Relaxed structures from a DFT study of Zr substituting for Al at the (211) twin boundary in θ-CuAl2

They can include metastable forms and reference structures, such as a clean host or a free molecule. Learned potentials proposed many of the starting structures, and made any amorphous part.

A periodic cell (Al95Cu48Zr), relaxed in r2SCAN with the first 24 atoms held:
144
Lattice="6.8402 -4.8015 0 1.689 9.603 0 0 0 28.1067" pbc="T T T"
Cu 1.464 2.077 0.713
Cu 2.308 6.878 0.713
Al 4.456 -0.753 1.02
Al 5.3 4.048 1.02
Al 5.98 -3.622 1.318
Al 6.825 1.18 1.318
Al 1.536 -0.371 1.495
Al 2.381 4.43 1.495
Al 3.8 1.877 1.702
Al 4.644 6.678 1.702
Cu 6.787 -1.255 1.821
Cu 7.631 3.546 1.821
Cu 1.587 2.341 26.371
Cu 2.431 7.142 26.371
Al 5.429 0.671 26.752
Al 6.273 5.473 26.752
Al 0.71 0.084 27.033
Al 1.554 4.885 27.033
Al 2.979 -1.721 27.088
Al 3.823 3.08 27.088
Al 6.177 -1.979 27.387
Al 7.022 2.823 27.387
Cu 3.087 0.707 27.653
Cu 3.932 5.509 27.653
Cu 5.327 0.297 3.052
Cu 6.174 5.1 3.054
Al 1.46 2.061 3.262
Al 2.307 6.859 3.265
Al 5.318 -2.188 3.71
Al 3.009 -0.569 3.671
Al 6.155 2.614 3.705
Al 3.852 4.237 3.676
Al 7.641 -0.084 3.999
Al 8.487 4.716 4.001
Cu 3.804 1.758 4.236
Cu 4.659 6.565 4.24
Cu 2.305 3.218 5.406
Cu 3.154 8.03 5.398
Al 5.307 0.223 5.598
Al 6.16 5.043 5.612
Al 6.807 -2.421 5.93
Al 7.662 2.379 5.918
Al 2.327 0.754 6.074
Al 3.17 5.559 6.054
Al 4.668 2.913 6.322
Al 3.814 -1.893 6.357
Cu 7.651 -0.095 6.539
Cu 8.502 4.709 6.547
Cu 5.326 -3.414 7.733
Cu 6.149 1.374 7.693
Al 2.297 3.164 7.945
Al 3.162 7.977 7.957
Al 3.813 0.519 8.31
Al 6.98 3.707 8.322
Al 4.663 5.328 8.27
Al 6.155 -1.088 8.362
Al 0.818 1.017 8.698
Al 1.661 5.85 8.651
Cu 3.808 -1.952 8.919
Cu 4.649 2.845 8.858
Cu 3.151 4.302 10.038
Cu 2.325 -0.509 10.138
Al 6.177 1.366 10.225
Al 5.303 -3.49 10.262
Al 1.655 8.254 10.514
Al 0.838 3.452 10.589
Al 4.006 6.578 10.75
Al 3.241 1.845 10.785
Al 4.68 -0.748 11.013
Al 5.48 4.023 11.01
Cu 0.817 0.964 11.241
Cu 1.623 5.787 11.185
Cu 6.074 -2.311 12.317
Cu 7.009 2.544 12.291
Al 2.294 -0.624 12.702
Zr 3.12 4.106 12.815
Al 4.829 1.728 13.034
Al 7.92 4.766 13.026
Al 5.514 6.51 13.043
Al 7.062 -0.022 13.073
Al 2.417 6.846 13.302
Al 1.399 1.889 13.424
Cu 4.632 -0.692 13.594
Cu 5.628 4.137 13.672
Cu 6.162 -2.14 14.798
Cu 7.078 2.621 14.775
Al 3.223 0.76 15.077
Al 4.142 5.602 15.164
Al 1.674 3.523 15.412
Al 2.556 8.36 15.43
Al 6.107 0.328 15.591
Al 7.011 5.105 15.614
Al 4.704 2.935 15.716
Al 3.878 -1.857 15.79
Cu 1.757 5.957 15.811
Cu 0.856 1.185 15.901
Cu 2.357 -0.317 17.143
Cu 3.182 4.471 17.143
Al 6.204 -2.099 17.34
Al 7.056 2.677 17.306
Al 4.664 0.538 17.765
Al 2.361 2.15 17.769
Al 5.506 5.346 17.762
Al 3.212 6.944 17.767
Al 0.029 0.031 18.072
Al 0.877 4.831 18.073
Cu 3.865 -1.793 18.328
Cu 4.717 3.015 18.294
Cu 5.382 -3.245 19.486
Cu 6.236 1.561 19.462
Al 2.39 -0.233 19.689
Al 3.224 4.554 19.683
Al 0.882 2.417 19.998
Al 1.729 7.205 19.995
Al 5.371 -0.772 20.127
Al 6.21 4.019 20.126
Al 3.886 1.883 20.425
Al 4.716 6.671 20.433
Cu 0.038 0.081 20.618
Cu 0.878 4.886 20.638
Cu 2.385 3.422 21.797
Cu 3.227 8.225 21.795
Al 5.398 -3.158 22.03
Al 6.237 1.645 22.023
Al 3.888 -0.51 22.363
Al 1.559 1.096 22.415
Al 4.734 4.289 22.363
Al 2.402 5.899 22.414
Al 6.882 -1.022 22.769
Al 7.723 3.776 22.764
Cu 3.899 1.958 22.97
Cu 4.742 6.761 22.969
Cu 5.391 0.524 24.177
Cu 6.236 5.323 24.173
Al 2.409 3.495 24.325
Al 3.248 8.296 24.323
Al 6.888 -3.4 24.612
Al 7.733 1.402 24.612
Al 4.521 -1.806 24.817
Al 5.362 2.998 24.816
Al 3.064 0.797 25.094
Al 3.907 5.595 25.092
Cu 6.904 -0.917 25.312
Cu 7.745 3.885 25.314

A periodic cell (Al95Cu48Zr), relaxed in r2SCAN with the first 24 atoms held:
144
Lattice="6.8402 -4.8015 0 1.689 9.603 0 0 0 28.1067" pbc="T T T"
Cu 1.464 2.077 0.713
Cu 2.308 6.878 0.713
Al 4.456 -0.753 1.02
Al 5.3 4.048 1.02
Al 5.98 -3.622 1.318
Al 6.825 1.18 1.318
Al 1.536 -0.371 1.495
Al 2.381 4.43 1.495
Al 3.8 1.877 1.702
Al 4.644 6.678 1.702
Cu 6.787 -1.255 1.821
Cu 7.631 3.546 1.821
Cu 1.587 2.341 26.371
Cu 2.431 7.142 26.371
Al 5.429 0.671 26.752
Al 6.273 5.473 26.752
Al 0.71 0.084 27.033
Al 1.554 4.885 27.033
Al 2.979 -1.721 27.088
Al 3.823 3.08 27.088
Al 6.177 -1.979 27.387
Al 7.022 2.823 27.387
Cu 3.087 0.707 27.653
Cu 3.932 5.509 27.653
Cu 5.326 0.286 3.053
Cu 6.168 5.086 3.056
Al 1.452 2.044 3.259
Al 2.294 6.843 3.262
Al 5.305 -2.197 3.702
Al 3.003 -0.589 3.67
Al 6.152 2.6 3.704
Al 3.846 4.213 3.668
Al 7.633 -0.105 4.006
Al 8.479 4.703 4.003
Cu 3.801 1.739 4.233
Cu 4.646 6.544 4.233
Cu 2.289 3.193 5.392
Cu 3.133 7.997 5.392
Al 5.295 0.194 5.601
Al 6.137 5.007 5.605
Al 6.79 -2.459 5.918
Al 7.643 2.342 5.922
Al 2.299 0.727 6.041
Al 3.148 5.529 6.04
Al 3.798 -1.917 6.344
Al 4.653 2.88 6.329
Cu 8.48 4.673 6.549
Cu 7.643 -0.141 6.564
Cu 5.291 -3.466 7.727
Cu 6.148 1.332 7.714
Al 2.295 3.109 7.946
Al 3.134 7.932 7.945
Al 3.786 0.472 8.245
Al 6.124 -1.141 8.347
Al 6.975 3.656 8.331
Al 4.639 5.276 8.263
Al 0.785 0.98 8.689
Al 1.678 5.786 8.676
Cu 3.782 -1.988 8.89
Cu 4.645 2.813 8.854
Cu 2.281 -0.555 10.108
Cu 3.164 4.242 10.088
Al 6.189 1.297 10.227
Al 5.259 -3.519 10.262
Al 0.795 3.381 10.534
Al 1.652 8.174 10.522
Al 3.072 1.781 10.563
Al 4.027 6.581 10.732
Al 4.633 -0.809 10.979
Al 5.479 3.96 11.021
Cu 0.757 0.911 11.23
Cu 1.695 5.687 11.247
Cu 6.054 -2.339 12.312
Cu 7.025 2.425 12.322
Al 4.768 1.626 12.607
Al 2.349 -0.496 12.717
Al 3.089 4.007 12.713
Al 7.724 4.728 12.879
Al 7.072 -0.139 12.952
Al 5.517 6.545 13.016
Al 2.466 6.827 13.29
Al 1.312 1.92 13.409
Cu 4.655 -0.609 13.551
Cu 5.38 3.984 13.597
Cu 7.325 2.965 14.744
Cu 6.181 -1.966 14.785
Zr 3.452 1.377 15.12
Al 4.127 5.689 15.093
Al 2.796 8.628 15.232
Al 1.631 3.73 15.389
Al 6.242 0.587 15.467
Al 7.055 5.339 15.532
Al 3.873 -1.631 15.731
Cu 1.821 6.16 15.875
Cu 0.836 1.372 15.987
Al 5.21 3.39 15.967
Cu 3.238 4.55 17.104
Cu 2.393 -0.159 17.169
Al 6.197 -1.977 17.358
Al 7.306 2.825 17.454
Al 4.74 0.613 17.714
Al 2.36 2.281 17.842
Al 5.561 5.448 17.773
Al 3.264 7.09 17.755
Al 0.096 0.2 18.13
Al 0.927 4.94 18.064
Cu 3.896 -1.707 18.309
Cu 4.762 3.097 18.342
Cu 5.39 -3.17 19.517
Cu 6.26 1.621 19.466
Al 2.399 -0.188 19.701
Al 3.235 4.611 19.678
Al 0.881 2.483 20.041
Al 1.771 7.27 20.016
Al 5.393 -0.701 20.123
Al 6.266 4.091 20.147
Al 3.9 1.935 20.421
Al 4.733 6.728 20.428
Cu 0.906 4.949 20.635
Cu 0.062 0.156 20.67
Cu 2.408 3.475 21.806
Cu 3.258 8.275 21.808
Al 6.258 1.685 22.027
Al 5.407 -3.113 22.055
Al 3.914 -0.481 22.357
Al 1.577 1.148 22.429
Al 4.747 4.323 22.373
Al 2.415 5.946 22.425
Al 6.907 -0.979 22.771
Al 7.742 3.816 22.771
Cu 3.914 1.99 22.964
Cu 4.754 6.792 22.975
Cu 5.4 0.545 24.169
Cu 6.241 5.346 24.182
Al 2.415 3.51 24.334
Al 3.259 8.317 24.339
Al 6.894 -3.386 24.619
Al 7.736 1.418 24.612
Al 4.528 -1.782 24.824
Al 5.369 3.017 24.821
Al 3.075 0.814 25.093
Al 3.913 5.613 25.094
Cu 6.907 -0.902 25.317
Cu 7.751 3.897 25.316

A slab (Al95Cu48Zr), relaxed in r2SCAN with the first 24 atoms held:
144
Lattice="6.8402 -4.8015 0 1.689 9.603 0 0 0 39.64" pbc="T T F"
Cu 1.571 2.317 17.955
Cu 2.416 7.118 17.955
Al 5.417 0.649 18.338
Al 6.262 5.45 18.338
Al 0.703 0.057 18.611
Al 1.547 4.858 18.611
Al 2.96 -1.743 18.666
Al 3.805 3.059 18.666
Al 6.166 -2.003 18.966
Al 7.01 2.799 18.966
Cu 3.075 0.682 19.226
Cu 3.92 5.484 19.226
Cu 1.445 2.041 20.403
Cu 2.289 6.843 20.403
Al 4.431 -0.789 20.708
Al 5.276 4.013 20.708
Al 5.963 -3.666 20.989
Al 6.808 1.135 20.989
Al 1.511 -0.405 21.178
Al 2.356 4.396 21.178
Al 3.778 1.839 21.382
Al 4.623 6.64 21.382
Cu 6.763 -1.296 21.505
Cu 7.607 3.505 21.505
Cu 6.272 -1.971 6.478
Cu 7.116 2.831 6.477
Al 3.36 1.131 6.885
Al 4.204 5.932 6.885
Al 6.203 0.479 6.982
Al 7.048 5.281 6.979
Al 1.707 3.537 7.054
Al 2.55 8.339 7.053
Al 4.052 -1.522 7.246
Al 4.896 3.28 7.245
Cu 0.911 1.222 7.472
Cu 1.756 6.023 7.471
Cu 2.389 -0.256 8.719
Cu 3.234 4.546 8.722
Al 6.266 -2.08 8.968
Al 7.11 2.721 8.967
Al 4.765 0.571 9.301
Al 5.611 5.372 9.3
Al 2.396 2.204 9.426
Al 3.24 7.007 9.425
Al 0.069 0.076 9.654
Al 0.913 4.879 9.655
Cu 3.916 -1.744 9.847
Cu 4.761 3.058 9.848
Cu 5.396 -3.217 11.071
Cu 6.241 1.586 11.071
Al 2.408 -0.235 11.268
Al 3.253 4.568 11.269
Al 0.891 2.428 11.592
Al 1.735 7.23 11.593
Al 5.387 -0.744 11.685
Al 6.231 4.057 11.688
Al 3.903 1.906 11.991
Al 4.748 6.709 11.993
Cu 0.053 0.097 12.218
Cu 0.897 4.899 12.217
Cu 2.397 3.429 13.383
Cu 3.242 8.231 13.385
Al 5.398 -3.16 13.615
Al 6.243 1.642 13.615
Al 3.896 -0.514 13.93
Al 4.74 4.288 13.934
Al 1.565 1.106 14.001
Al 2.41 5.907 13.999
Al 6.888 -1.026 14.345
Al 7.732 3.777 14.345
Cu 3.903 1.957 14.549
Cu 4.748 6.759 14.551
Cu 5.386 0.511 15.749
Cu 6.231 5.313 15.751
Al 2.4 3.474 15.912
Al 3.247 8.276 15.916
Al 6.878 -3.411 16.193
Al 7.723 1.39 16.192
Al 4.515 -1.814 16.404
Al 5.358 2.987 16.405
Al 3.059 0.781 16.672
Al 3.902 5.583 16.671
Cu 6.893 -0.929 16.896
Cu 7.738 3.872 16.895
Cu 5.301 0.257 22.74
Cu 6.134 5.039 22.741
Al 1.44 2.019 22.94
Al 2.277 6.823 22.956
Al 5.265 -2.241 23.33
Al 2.961 -0.601 23.368
Al 6.142 2.569 23.401
Al 3.816 4.194 23.37
Al 7.62 -0.12 23.681
Al 8.449 4.678 23.696
Cu 3.769 1.732 23.932
Cu 4.621 6.521 23.929
Cu 2.258 3.203 25.097
Cu 3.089 7.991 25.104
Al 5.267 0.268 25.225
Al 6.103 4.966 25.303
Al 6.788 -2.546 25.455
Al 2.243 0.741 25.75
Al 7.606 2.341 25.675
Al 3.12 5.525 25.77
Al 3.668 -1.977 26.022
Al 4.603 2.875 26.078
Cu 7.617 -0.123 26.272
Cu 8.423 4.673 26.271
Al 5.679 -1.076 27.401
Cu 5.247 -3.468 27.465
Cu 6.091 1.321 27.511
Al 2.292 3.151 27.648
Al 3.112 7.99 27.686
Al 3.646 0.578 28.029
Al 6.911 3.672 28.072
Al 4.592 5.321 28.054
Al 0.756 0.98 28.4
Al 1.626 5.906 28.419
Cu 4.582 2.865 28.631
Cu 3.777 -1.937 28.659
Zr 7.113 -1.248 29.737
Cu 3.041 4.36 29.849
Cu 2.22 -0.478 29.858
Al 5.163 -3.508 30.098
Al 6 1.411 30.103
Al 2.945 1.898 30.322
Al 1.54 8.292 30.278
Al 3.924 6.663 30.413
Al 4.469 -0.775 30.828
Al 5.359 3.989 30.77
Cu 0.63 0.993 30.986
Cu 1.53 5.879 30.988
Cu 5.973 -2.33 32.293
Cu 6.856 2.495 32.29
Al 2.316 -0.159 32.477
Al 6.786 -0.022 32.527
Al 3.176 4.639 32.455
Al 1.595 2.534 32.629
Al 4.418 1.769 32.697
Al 7.649 4.808 32.692
Al 5.3 6.567 32.798
Al 2.476 7.28 32.815
Cu 4.524 -0.666 33.295
Cu 5.361 4.102 33.26

A slab (Al95Cu48Zr), relaxed in r2SCAN with the first 24 atoms held:
144
Lattice="6.8402 -4.8015 0 1.689 9.603 0 0 0 39.64" pbc="T T F"
Cu 1.571 2.317 17.955
Cu 2.416 7.118 17.955
Al 5.417 0.649 18.338
Al 6.262 5.45 18.338
Al 0.703 0.057 18.611
Al 1.547 4.858 18.611
Al 2.96 -1.743 18.666
Al 3.805 3.059 18.666
Al 6.166 -2.003 18.966
Al 7.01 2.799 18.966
Cu 3.075 0.682 19.226
Cu 3.92 5.484 19.226
Cu 1.445 2.041 20.403
Cu 2.289 6.843 20.403
Al 4.431 -0.789 20.708
Al 5.276 4.013 20.708
Al 5.963 -3.666 20.989
Al 6.808 1.135 20.989
Al 1.511 -0.405 21.178
Al 2.356 4.396 21.178
Al 3.778 1.839 21.382
Al 4.623 6.64 21.382
Cu 6.763 -1.296 21.505
Cu 7.607 3.505 21.505
Cu 6.272 -1.974 6.478
Cu 7.116 2.828 6.48
Al 3.359 1.126 6.883
Al 4.203 5.928 6.884
Al 6.204 0.475 6.985
Al 7.047 5.279 6.98
Al 1.708 3.535 7.052
Al 2.552 8.336 7.052
Al 4.051 -1.526 7.246
Al 4.895 3.276 7.247
Cu 0.912 1.22 7.471
Cu 1.756 6.021 7.473
Cu 2.389 -0.258 8.72
Cu 3.234 4.544 8.721
Al 6.266 -2.081 8.968
Al 7.11 2.72 8.97
Al 4.764 0.569 9.302
Al 5.609 5.371 9.3
Al 2.395 2.203 9.423
Al 3.24 7.005 9.425
Al 0.069 0.076 9.654
Al 0.913 4.877 9.655
Cu 3.915 -1.746 9.848
Cu 4.76 3.056 9.849
Cu 5.396 -3.218 11.071
Cu 6.24 1.584 11.073
Al 2.408 -0.236 11.269
Al 3.253 4.565 11.27
Al 0.892 2.427 11.591
Al 1.736 7.228 11.591
Al 5.386 -0.746 11.687
Al 6.23 4.057 11.687
Al 3.902 1.905 11.993
Al 4.747 6.707 11.992
Cu 0.053 0.096 12.218
Cu 0.897 4.897 12.218
Cu 2.396 3.427 13.383
Cu 3.241 8.229 13.383
Al 5.397 -3.16 13.614
Al 6.242 1.641 13.617
Al 3.895 -0.514 13.932
Al 4.739 4.287 13.932
Al 1.565 1.104 14
Al 2.41 5.905 14
Al 6.887 -1.027 14.345
Al 7.733 3.776 14.345
Cu 3.903 1.957 14.552
Cu 4.747 6.758 14.552
Cu 5.386 0.51 15.75
Cu 6.231 5.311 15.748
Al 2.401 3.474 15.913
Al 3.246 8.276 15.914
Al 6.878 -3.412 16.194
Al 7.722 1.39 16.193
Al 4.512 -1.814 16.405
Al 5.356 2.987 16.407
Al 3.058 0.783 16.672
Al 3.904 5.584 16.672
Cu 6.893 -0.93 16.896
Cu 7.738 3.871 16.896
Cu 5.31 0.255 22.736
Cu 6.152 5.057 22.738
Al 1.444 2.01 22.948
Al 2.281 6.814 22.951
Al 5.29 -2.232 23.387
Al 2.983 -0.611 23.363
Al 6.132 2.57 23.377
Al 3.829 4.18 23.353
Al 7.624 -0.141 23.686
Al 8.46 4.668 23.689
Cu 3.787 1.707 23.922
Cu 4.625 6.514 23.919
Cu 2.288 3.155 25.092
Cu 3.13 7.987 25.084
Al 5.286 0.168 25.28
Al 6.13 4.977 25.289
Al 6.789 -2.486 25.604
Al 7.644 2.316 25.598
Al 3.13 5.506 25.73
Al 2.327 0.706 25.806
Al 3.793 -1.943 26.016
Al 4.639 2.848 26.032
Cu 7.633 -0.172 26.23
Cu 8.479 4.653 26.241
Cu 5.292 -3.48 27.395
Cu 6.132 1.313 27.363
Al 3.128 7.931 27.642
Al 2.303 3.098 27.663
Al 4.634 5.267 27.949
Al 6.14 -1.169 28.047
Al 6.971 3.642 28.016
Al 3.778 0.535 28.142
Al 1.651 5.773 28.321
Al 0.788 0.971 28.408
Cu 3.763 -2.005 28.532
Cu 4.643 2.805 28.587
Cu 2.276 -0.542 29.801
Cu 3.138 4.255 29.767
Al 5.31 -3.501 29.942
Al 6.165 1.216 29.865
Al 1.599 8.199 30.235
Al 0.868 3.32 30.286
Al 3.92 6.591 30.328
Al 4.669 -0.93 30.599
Al 5.496 4.011 30.618
Cu 1.556 5.726 30.842
Cu 0.763 0.921 30.971
Zr 3.67 1.731 31.194
Cu 6.817 2.379 32.057
Cu 5.994 -2.384 32.169
Al 2.221 -0.616 32.331
Al 3.11 4.43 32.36
Al 7.622 4.726 32.542
Al 6.954 -0.096 32.683
Al 5.338 6.442 32.652
Al 2.315 6.962 32.843
Al 1.47 2.3 32.878
Cu 4.524 -0.627 33.041
Cu 5.34 3.957 33.109
Al 5.155 1.602 33.727

A slab (Al95Cu48Zr), relaxed in r2SCAN with the first 24 atoms held:
144
Lattice="6.8402 -4.8015 0 1.689 9.603 0 0 0 39.64" pbc="T T F"
Cu 1.571 2.317 17.955
Cu 2.416 7.118 17.955
Al 5.417 0.649 18.338
Al 6.262 5.45 18.338
Al 0.703 0.057 18.611
Al 1.547 4.858 18.611
Al 2.96 -1.743 18.666
Al 3.805 3.059 18.666
Al 6.166 -2.003 18.966
Al 7.01 2.799 18.966
Cu 3.075 0.682 19.226
Cu 3.92 5.484 19.226
Cu 1.445 2.041 20.403
Cu 2.289 6.843 20.403
Al 4.431 -0.789 20.708
Al 5.276 4.013 20.708
Al 5.963 -3.666 20.989
Al 6.808 1.135 20.989
Al 1.511 -0.405 21.178
Al 2.356 4.396 21.178
Al 3.778 1.839 21.382
Al 4.623 6.64 21.382
Cu 6.763 -1.296 21.505
Cu 7.607 3.505 21.505
Cu 6.272 -1.974 6.476
Cu 7.116 2.827 6.476
Al 3.357 1.125 6.88
Al 4.205 5.927 6.882
Al 6.203 0.476 6.978
Al 7.047 5.276 6.98
Al 1.706 3.534 7.051
Al 2.553 8.336 7.05
Al 4.051 -1.525 7.243
Al 4.895 3.274 7.245
Cu 0.911 1.218 7.47
Cu 1.756 6.021 7.47
Cu 2.389 -0.258 8.72
Cu 3.234 4.543 8.719
Al 6.266 -2.082 8.966
Al 7.111 2.719 8.966
Al 4.765 0.569 9.298
Al 5.61 5.369 9.299
Al 2.396 2.202 9.423
Al 3.24 7.003 9.423
Al 0.068 0.075 9.653
Al 0.913 4.876 9.653
Cu 3.915 -1.747 9.846
Cu 4.76 3.055 9.848
Cu 5.396 -3.218 11.069
Cu 6.241 1.583 11.069
Al 2.409 -0.236 11.268
Al 3.253 4.565 11.268
Al 0.891 2.427 11.59
Al 1.736 7.228 11.59
Al 5.387 -0.747 11.684
Al 6.231 4.055 11.686
Al 3.903 1.905 11.992
Al 4.747 6.706 11.991
Cu 0.053 0.096 12.217
Cu 0.897 4.898 12.217
Cu 2.397 3.428 13.382
Cu 3.242 8.229 13.382
Al 5.398 -3.161 13.614
Al 6.242 1.641 13.614
Al 3.896 -0.514 13.93
Al 4.74 4.287 13.931
Al 1.565 1.104 13.998
Al 2.41 5.906 13.999
Al 6.888 -1.027 14.344
Al 7.733 3.775 14.344
Cu 3.903 1.956 14.549
Cu 4.748 6.758 14.55
Cu 5.386 0.51 15.748
Cu 6.232 5.312 15.749
Al 2.402 3.474 15.913
Al 3.247 8.275 15.913
Al 6.879 -3.412 16.193
Al 7.722 1.39 16.193
Al 4.513 -1.815 16.405
Al 5.355 2.988 16.403
Al 3.06 0.782 16.673
Al 3.905 5.583 16.673
Cu 6.894 -0.93 16.894
Cu 7.739 3.871 16.895
Cu 5.303 0.254 22.738
Cu 6.152 5.05 22.745
Al 1.43 2.01 22.945
Al 2.285 6.814 22.946
Al 5.286 -2.234 23.382
Al 2.979 -0.618 23.354
Al 6.137 2.566 23.394
Al 3.829 4.19 23.354
Al 7.608 -0.128 23.681
Al 8.458 4.669 23.697
Cu 3.786 1.713 23.926
Cu 4.632 6.516 23.919
Cu 2.268 3.181 25.058
Cu 3.115 7.976 25.086
Al 5.276 0.166 25.29
Al 6.113 4.98 25.304
Al 6.782 -2.488 25.609
Al 7.619 2.317 25.614
Al 2.277 0.71 25.726
Al 3.106 5.518 25.716
Al 3.769 -1.961 26.034
Al 4.617 2.847 26.029
Cu 7.612 -0.152 26.232
Cu 8.447 4.645 26.254
Cu 5.268 -3.497 27.441
Cu 6.119 1.314 27.437
Al 2.315 3.163 27.615
Al 3.104 7.914 27.646
Al 6.107 -1.108 27.98
Al 3.765 0.522 27.955
Al 4.575 5.301 27.952
Al 7.024 3.599 28.073
Al 0.874 1.014 28.294
Al 1.608 5.777 28.401
Cu 3.75 -1.965 28.576
Cu 4.64 2.862 28.557
Al 5.59 -2.933 29.846
Cu 2.257 -0.499 29.764
Cu 3.126 4.314 29.784
Al 6.14 1.501 30.051
Al 0.813 3.481 30.243
Al 3.123 1.863 30.315
Al 1.665 8.171 30.334
Al 3.937 6.655 30.438
Al 4.582 -0.61 30.697
Zr 5.825 4.417 30.656
Cu 0.716 0.968 30.917
Cu 1.586 5.726 31.004
Cu 6.02 -2.423 32.283
Al 2.295 -0.458 32.334
Cu 7.02 2.428 32.331
Al 3.325 4.437 32.391
Al 6.836 -0.056 32.62
Al 4.591 1.772 32.582
Al 1.684 2.311 32.776
Al 8.051 4.648 32.838
Al 5.261 6.578 32.815
Al 2.529 6.972 33.005
Cu 4.54 -0.695 33.166
Cu 5.592 4.119 33.27

A slab (Al95Cu48Zr), relaxed in r2SCAN with the first 24 atoms held:
144
Lattice="6.8402 -4.8015 0 1.689 9.603 0 0 0 39.64" pbc="T T F"
Cu 1.571 2.317 17.955
Cu 2.416 7.118 17.955
Al 5.417 0.649 18.338
Al 6.262 5.45 18.338
Al 0.703 0.057 18.611
Al 1.547 4.858 18.611
Al 2.96 -1.743 18.666
Al 3.805 3.059 18.666
Al 6.166 -2.003 18.966
Al 7.01 2.799 18.966
Cu 3.075 0.682 19.226
Cu 3.92 5.484 19.226
Cu 1.445 2.041 20.403
Cu 2.289 6.843 20.403
Al 4.431 -0.789 20.708
Al 5.276 4.013 20.708
Al 5.963 -3.666 20.989
Al 6.808 1.135 20.989
Al 1.511 -0.405 21.178
Al 2.356 4.396 21.178
Al 3.778 1.839 21.382
Al 4.623 6.64 21.382
Cu 6.763 -1.296 21.505
Cu 7.607 3.505 21.505
Cu 6.273 -1.972 6.479
Cu 7.117 2.83 6.48
Al 3.361 1.129 6.887
Al 4.204 5.931 6.886
Al 6.204 0.478 6.984
Al 7.049 5.28 6.983
Al 1.708 3.537 7.055
Al 2.551 8.338 7.055
Al 4.052 -1.523 7.246
Al 4.896 3.279 7.247
Cu 0.913 1.222 7.474
Cu 1.757 6.023 7.474
Cu 2.39 -0.256 8.722
Cu 3.234 4.546 8.722
Al 6.266 -2.081 8.97
Al 7.111 2.721 8.97
Al 4.765 0.57 9.302
Al 5.611 5.372 9.301
Al 2.396 2.204 9.427
Al 3.241 7.006 9.426
Al 0.069 0.076 9.655
Al 0.913 4.878 9.655
Cu 3.916 -1.745 9.848
Cu 4.761 3.057 9.849
Cu 5.395 -3.217 11.072
Cu 6.24 1.585 11.072
Al 2.409 -0.235 11.27
Al 3.253 4.566 11.27
Al 0.891 2.427 11.592
Al 1.735 7.229 11.592
Al 5.387 -0.745 11.687
Al 6.231 4.057 11.688
Al 3.903 1.907 11.993
Al 4.747 6.708 11.993
Cu 0.053 0.097 12.219
Cu 0.897 4.898 12.218
Cu 2.397 3.428 13.383
Cu 3.241 8.23 13.383
Al 5.398 -3.16 13.616
Al 6.243 1.642 13.616
Al 3.895 -0.513 13.931
Al 4.74 4.288 13.933
Al 1.566 1.105 14
Al 2.411 5.907 13.999
Al 6.888 -1.027 14.345
Al 7.733 3.776 14.344
Cu 3.903 1.957 14.553
Cu 4.747 6.759 14.552
Cu 5.388 0.51 15.747
Cu 6.231 5.311 15.749
Al 2.401 3.475 15.912
Al 3.246 8.277 15.913
Al 6.879 -3.412 16.192
Al 7.724 1.39 16.192
Al 4.513 -1.815 16.406
Al 5.358 2.987 16.407
Al 3.06 0.782 16.673
Al 3.904 5.584 16.673
Cu 6.894 -0.93 16.896
Cu 7.739 3.872 16.895
Cu 5.306 0.251 22.743
Cu 6.15 5.053 22.739
Al 1.436 2.011 22.945
Al 2.282 6.814 22.943
Al 2.983 -0.621 23.35
Al 5.293 -2.237 23.391
Al 6.132 2.567 23.384
Al 3.828 4.183 23.354
Al 7.616 -0.129 23.683
Al 8.461 4.675 23.689
Cu 3.782 1.707 23.92
Cu 4.633 6.511 23.924
Cu 2.276 3.176 25.073
Cu 3.119 7.97 25.076
Al 5.267 0.165 25.299
Al 6.126 4.975 25.295
Al 6.78 -2.485 25.623
Al 7.625 2.323 25.625
Al 2.277 0.707 25.734
Al 3.126 5.508 25.738
Al 3.783 -1.961 26.038
Al 4.629 2.856 26.027
Cu 7.61 -0.153 26.23
Cu 8.46 4.644 26.23
Cu 5.281 -3.511 27.441
Cu 6.113 1.324 27.403
Al 2.303 3.151 27.619
Al 3.115 7.923 27.641
Al 6.106 -1.156 28.03
Al 3.789 0.471 27.966
Al 4.624 5.269 27.967
Al 6.993 3.622 28.076
Al 0.809 1.008 28.308
Al 1.622 5.79 28.344
Cu 3.776 -2.02 28.579
Cu 4.635 2.811 28.583
Cu 2.267 -0.52 29.742
Cu 3.145 4.282 29.77
Al 5.266 -3.533 30.019
Al 6.103 1.308 29.984
Al 0.797 3.445 30.204
Al 1.592 8.267 30.327
Al 3.133 1.798 30.356
Al 3.954 6.605 30.361
Al 4.589 -0.815 30.629
Cu 0.77 1.009 30.798
Al 5.446 3.94 30.794
Cu 1.583 5.769 30.854
Cu 6.076 -2.261 32.041
Cu 6.923 2.397 32.199
Al 2.324 -0.373 32.398
Al 3.087 4.308 32.361
Al 6.918 -0.039 32.56
Al 4.535 1.676 32.697
Al 5.401 6.426 32.694
Al 2.524 7.01 32.802
Al 1.531 2.203 32.88
Zr 7.907 4.83 32.877
Cu 4.599 -0.766 33.13
Cu 5.356 3.999 33.234
